PBEsol gives rhombohedral MgAl2SnO6 (space group No. 146) a V/N of 10 Å^3/atom.